Simulation summary

CdAg₅Al₁₀ (space group Cm), far configuration
functional: DFT (LDA)
remark: doubtful: it includes the strain energy of another functional's geometry
interaction energy of the pair (negative for attraction): -0.151 eV